DFT results

transition-state theory on r2SCAN+rVV10 gives tetrakis(dimethylamido)hafnium adsorbed on a full inhibitor layer of trimethoxy(propyl)silane (bound by Si(nPr)(OMe)3 + H* → SiC5H13O2* + CH4O; 2.0 per nm²) on model native oxide of W: a-WO3, 4.1 OH nm⁻² (at a gas pressure of 10 Pa, in a 1.46 nm² simulation cell) (remark: not checked against measurements; its electronic state is in doubt; may be too low, as electrons probably enter the slab's coarsely sampled conduction band; one patch of a glass that a learned potential made; the adsorbed precursor has a lower state, perhaps behind a barrier; with estimated vibrations) a log10 of the equilibrium fractional coverage by the intact molecule, ignoring reactions (250 °C) of -15.3.

r2SCAN ΔSCF on r2SCAN+rVV10 geometries predicts that a surface O atom (bonded to H and Hf, and to Hf of the adsorbate; donating an H bond to I; 0.1 Å above the adsorbate-free surface's top heavy atom) beside the adsorbed product of the step O-H* + HfI4 → O-HfI3* + HI on hydroxylated m-HfO2(-111) slab with 2.3 singly coordinated and 2.3 bridge-bonded OH groups per nm² of surface (surface concentration Γ = 0.76 nm⁻²) (remark: its lab check passed, but had no case like this; the product may have lower forms) has a core-level O 1s binding energy (from the vacuum level of the adsorbate-free surface, calibrated to one measured line) of 536.73 eV, a core-level O 1s binding-energy shift (relative to the substrate's own line) of 1.53 eV, an initial-state part of the O 1s shift (relative to the substrate's own line) of 0.80 eV and a final-state (screening) part of the O 1s shift (relative to the substrate's own line) of 0.73 eV.

RPBE//rev-vdW-DF2 predicts that AlH2(N(CH3)3)(a) → AlH(N(CH3)3)(a) + H(a) on molybdenum(110) (remark: this method puts whole depositions too far uphill) has a reaction energy (each species adsorbed separately) of -0.20 eV.

RPBE gives a Si dangling bond backed by two O and one Si near the SiO2/Si(001) interface (model 2) (0.9 Å into the amorphous SiO2 from interface 1, total charge 0, reaction: Si-H + H2O → Si-OH + H2) (remark: one path at one site in one model; not checked against measurements) an energy of the initial state relative to the neutral passivated site alone and H2O in the gas of 0.14 eV and an energy of the transition state relative to the neutral passivated site alone and H2O in the gas of 1.70 eV.

rev-vdW-DF2 predicts that the reaction CH2N* → CH2* + N* on Si-terminated hexagonal MoSi2(10-11) has a C-N distance in the transition state (breaking bond) of 1.97 Å, a magnitude of the transition state's imaginary frequency (rigid slab) of 543 cm-1, a net Bader charge on the adsorbate in the transition state of -2.10 e and a zero-point correction to the forward barrier of -0.09 eV.

ωB97M-V/SMD//B3LYP-D4 with 12 explicit outer waters gives the formation of [WO(C4H4O6)(OH)2(H2O)] from [WO2(OH)2(H2O)2] and C4H6O6 in aqueous solution with release of 2 H2O (ligand, in any protonation state: L-tartrate) (remark: not checked against measurements, and ωB97M-V/SMD's mean absolute error on binding constants is 1.8 log units) a log10 of the equilibrium constant at 25 °C of 2.8 and a standard Gibbs energy of reaction at 25 °C of -16.1 kJ/mol.

HSE06 on r2SCAN geometries gives the recoil ejection of N from the surface of bare (10-10)-oriented AlN surface (N atom 0.84 Å below the topmost atom, with 4 N-Al bonds to the surface, recoil along the outward surface normal, 0.93 nm² cell, 0 K) (remark: not checked against measurements) a frozen-atom removal energy (to take neutral N far away with every atom frozen) of 10.02 eV.

transition-state theory on ωB97M(2)//PBE0-D3(BJ) gives the gas-phase reaction Ga(NEtMe)3 + HF → GaF(NEtMe)2 + HNEtMe (remark: not checked against measurements; the reactants first form a complex; the barrier from the reactants' complex may be much higher) a log10 of the rate per molecule in s⁻¹ under 100 Pa of the co-reactant (300 °C) of 6.2 and a log10 of the rate per molecule in s⁻¹ under 100 Pa of the co-reactant (400 °C) of 5.5.

harmonic transition-state theory on RPBE//rev-vdW-DF2 predicts that the reaction Ta(N(CH3)2)3(NH)* → Ta(N(CH3)2)2(NH)* + N(CH3)2* on N-terminated ε-TaN(10-11) (remark: no saddle was found on the path) has a log10 of the forward rate constant in s⁻¹ (200 °C) of 9.9, a log10 of the forward rate constant in s⁻¹ (300 °C) of 10.7, a log10 of the forward rate constant in s⁻¹ (400 °C) of 11.3 and a log10 of the backward rate constant in s⁻¹ (300 °C, per site at unit coverages) of -0.2.

CCSD(T)//ωB97X-D3(BJ) gives the gas-phase dissociative electron attachment e⁻ + V(O)Me2 → VMe2 + O⁻ (remark: not checked against measurements; some of this molecule's thresholds have a large triples correction) a thermochemical threshold energy at 0 K of 5.48 eV.

hybrid DFT (HSE06) predicts that Sn on Ti's site in anatase TiO2 (I41/amd) (charge +1, spin 1/2, about C2v symmetry, nucleus: Sn with 6 O at 2.00 to 2.19 Å, part of the defect, 2.19 Å from the atom with the most spin) (remark: the isotropic part lacks core polarization) has a principal ¹¹⁹Sn hyperfine value (smallest in size) of 119 MHz, a principal ¹¹⁹Sn hyperfine value (middle in size) of 121 MHz and a principal ¹¹⁹Sn hyperfine value (largest in size) of 135 MHz.

PBEsol on r2SCAN+rVV10 geometries predicts that rutile-structured TiO2 with 2 aluminum substituted for titanium and 1 missing oxygen atom per 16 formula units (lowest-energy configuration found, (001) film under +1% biaxial strain, space group Cm, ideal rutile axes with a ≤ b) (remark: not checked against measurements; the rutile cell can't hold a distortion that may lower it) has a mean Born effective charge of O along a of -2.69 e, a mean Born effective charge of O along b of -2.69 e and a mean Born effective charge of O along c of -3.44 e.